Calculations on a substitutional F impurity at the As site in Al2SbAs (P-4m2) (chemically ordered alloy) with r2SCAN+rVV10 with HSE06 band edges yield a ZPL energy for electron capture by the +2 charge state of 0.80 eV, a relaxation energy for electron capture in charge state +2 of 0.36 eV and a configuration-coordinate crossing-point barrier for electron capture by the +2 charge state of 0.13 eV.
With optB86b-vdW, we obtain for AbA BcB-stacked Janus bilayer MoSSe (Se-Mo-S/S-Mo-Se) (vertical pressure P_z = 1 GPa, site labels in bottom-up order, uppercase anions) (remark: not checked against measurements) an absolute VBM position (referenced to the vacuum above) of -4.761 eV and a vacuum-aligned CBM (top-side vacuum reference) of -3.919 eV.